Computed values

With DFT (r2SCAN), we obtain for tetragonal Zr2MnPd9 (space group #123) a resistivity–mean free path product along the worst axis of 40.1 ×10⁻¹⁶ Ω m² and a spin polarization P of the electric current of 8 %.